Computed values

* C vacancy with 4 N in place of 4 Si beside it near the interface of SiO2 on the polar faces of 4H-SiC, in the 4H-SiC, 3.8 Å away from interface 1 with SiO2, Si face (0001): TASK (remark: one site in one model; includes a wider rearrangement of the stack; the same calculation in HSE06 missed its lab check) ε(+3/+2) − E_VBM, 4H-SiC 0.01 eV, ε(+2/+1) − E_VBM, 4H-SiC 0.66 eV, ε(+1/0) − E_VBM, 4H-SiC 1.45 eV, ε(0/-1) − E_VBM, 4H-SiC 2.51 eV
* O vacancy near the (0001)-oriented 4H-SiC/Al2O3 interface, Al2O3/4H-SiC interface #1 (Si-face, (0001)), 5.9 Å on the amorphous Al2O3 side, bonded to 3 Al: HISS (remark: one site in one model; a metastable level in HSE06; includes a wider rearrangement of the stack; not converged with the cell's size; a lower structure may be missing; the same calculation in HSE06 missed its lab check) ε(+2/+1) − E_VBM, 4H-SiC 2.29 eV